Calculated properties

[r2SCAN+rVV10//rev-vdW-DF2] Mo(HF)(NH)(ads) on β-Mo2N(001) (Mo/N-term.) (remark: the same calculation in rev-vdW-DF2 missed its lab check; some starts fell apart, so it may be short-lived): formation energy relative to Mo(s), HF(g), NH3(g) and H2(g) = 0.36 eV
[HISS] interstitial O near the a-HfO2/a-InGaZnO4 interface, amorphous InGaZnO4 layer, 1.4 Å away from interface 1, bonded to 1 oxygen when the charge is +2, and to 1 gallium and 3 zinc when it is -2, Fermi level at the top of the valence band of amorphous InGaZnO4, with respect to O2 molecules (remark: one site in one model; includes a wider rearrangement of the stack; the defect moves or rebonds away from this site; not checked against measurements): formation energy, charge state -1 = 3.54 eV, formation energy, charge state -2 = 5.91 eV
[optB88-vdW//rev-vdW-DF2] NH2 on O/Ir(111) at an O precoverage of 7.8 atoms/nm², lateral cell area: 1.03 nm² (remark: the same calculation in rev-vdW-DF2 missed its lab check on clean surfaces): energy of formation from NH3(g) and H2(g) = 0.42 eV, coverage-induced change in adsorption energy from the clean surface (positive if weaker) = 0.89 eV
[RPBE//rev-vdW-DF2] CH3NH adsorbate on a Ni/Si-terminated NiSi(010) slab (bulk axes b < a < c) (remark: the same calculation in rev-vdW-DF2 missed its lab check): ΔE_form with CH4, NH3 and H2 gases as the energy reference = 0.61 eV
[rev-vdW-DF2] Ti(HCl)(NH)Cl adsorbed on N/Ti-terminated TiN(100) (remark: this method missed its lab check): formation energy relative to Ti(s), HCl(g), NH3(g) and H2(g) = -2.77 eV
[optB88-vdW//rev-vdW-DF2] Cu(CH3CH(CH3)NC(CH3)NC(CH3)CH3) adsorbate on the Cu(111) slab (remark: the same calculation in rev-vdW-DF2 missed its lab check): formation energy relative to Cu(s), CH4(g), NH3(g) and H2(g) = 6.49 eV
[rev-vdW-DF2] cyclo[C(CH3)(O)CHCHCHCH] adsorbed on Rh(111) (remark: this method missed its lab check): ΔE_form with CH4, H2O and H2 gases as the energy reference = 5.20 eV
[r2SCAN+rVV10//rev-vdW-DF2] Ta(cyclo[CCHCHCHCH]) adsorbed on Si-terminated TaSi2(10-12) (remark: the same calculation in rev-vdW-DF2 missed its lab check): formation energy with Ta(s), CH4(g) and H2(g) as reference states = 4.68 eV
[RPBE//rev-vdW-DF2] CH3CCH2 on the (0001) surface of cobalt (remark: the same calculation in rev-vdW-DF2 missed its lab check; some starts fell apart, so it may be short-lived): energy of formation from CH4(g) and H2(g) = 3.59 eV
[RPBE//rev-vdW-DF2] Ru(CO) on N/Ru(0001) at an N precoverage of 3.9 atoms/nm², lateral cell area: 1.02 nm² (remark: the same calculation in rev-vdW-DF2 missed its lab check on clean surfaces; the search may have missed a lower arrangement of the layer): formation energy relative to Ru(s), CH4(g), H2O(g) and H2(g) = 2.82 eV, coverage-induced change in adsorption energy from the clean surface (positive if weaker) = 0.29 eV
[HISS] near-interface O vacancy in SiO2/Si(110), a-SiO2, 0.6 Å from interface 2, 2-Si-bonded site, EF at Si VBM, chemical potential from the O2 molecule (remark: one site in one model; not converged with the cell's size; not checked against measurements): formation energy, charge state +2 = 7.25 eV
[r2SCAN] interstitial H near the a-HfO2/a-InGaZn4O7 interface, distance to interface 2 = 5.8 Å, in a-HfO2, CN(O) = 1 at q = +1, CN(Hf) = 2 at q = -1, EF - E_VBM(a-InGaZn4O7) = 0, μ referenced to H2 molecules (remark: one site in one model; not checked against measurements): formation energy, charge state 0 = 2.32 eV, formation energy, charge state -1 = 3.59 eV